Relaxed structures from a DFT study of the reaction AlH(CH3)2* → AlH(CH3)* + CH3* on Al/Sc-terminated Al3Sc(111) precovered with 8.6 Cl per nm²

They can include metastable forms and reference structures, such as a clean host or a free molecule. Learned potentials proposed many of the starting structures, and made any amorphous part.

A slab (Al48Cl10Sc16), relaxed in rev-vdW-DF2 with the first 32 atoms held:
74
Lattice="11.5808 0 0 -5.7904 10.0292 0 0 0 25" pbc="T T F"
Sc 0 0 6
Al 2.895 0 6
Sc 5.79 0 6
Al 8.686 0 6
Al -1.448 2.507 6
Al 1.448 2.507 6
Al 4.343 2.507 6
Al 7.238 2.507 6
Sc -2.895 5.015 6
Al 0 5.015 6
Sc 2.895 5.015 6
Al 5.79 5.015 6
Al -4.343 7.522 6
Al -1.448 7.522 6
Al 1.448 7.522 6
Al 4.343 7.522 6
Al 1.448 0.836 8.364
Al 4.343 0.836 8.364
Al 7.238 0.836 8.364
Al 10.133 0.836 8.364
Sc 0 3.343 8.364
Al 2.895 3.343 8.364
Sc 5.79 3.343 8.364
Al 8.686 3.343 8.364
Al -1.448 5.85 8.364
Al 1.448 5.85 8.364
Al 4.343 5.85 8.364
Al 7.238 5.85 8.364
Sc -2.895 8.358 8.364
Al 0 8.358 8.364
Sc 2.895 8.358 8.364
Al 5.79 8.358 8.364
Al 0.034 1.632 10.689
Sc 2.9 1.66 10.683
Al 4.294 4.176 10.677
Al 2.898 6.65 10.708
Al -4.377 9.177 10.729
Al -1.432 9.235 10.74
Al 1.39 9.21 10.742
Al 4.351 9.213 10.719
Al 5.794 1.668 10.768
Sc 8.706 1.673 10.782
Al -1.474 4.168 10.764
Al 1.435 4.161 10.771
Al 7.249 4.197 10.768
Al -2.882 6.631 10.751
Sc -0.005 6.688 10.767
Sc 5.777 6.669 10.78
Al 1.418 2.431 13.019
Al 7.171 2.505 13.012
Al 4.296 2.634 12.978
Al 0.035 4.968 13.021
Al 4.238 7.504 12.968
Al -4.315 7.58 13.009
Al -1.555 7.553 13.01
Al 1.465 7.617 12.989
Al -2.921 10.023 13.031
Al 2.922 9.97 12.998
Al -1.314 2.552 13.077
Al 5.763 4.91 13.085
Sc 2.864 5.012 13.184
Sc 5.785 10.007 13.182
Sc 5.737 0.051 13.284
Sc 8.685 5.003 13.294
Cl 9.772 0.071 15.029
Cl 3.888 6.528 15.021
Cl 3.815 0.393 15.077
Cl 6.786 1.653 15.065
Cl 9.603 3.339 15.097
Cl 1.117 4.837 15.061
Cl 6.804 5.12 15.095
Cl -1.825 6.62 15.062
Cl 0.882 8.379 15.05
Cl -4.817 8.511 15.05
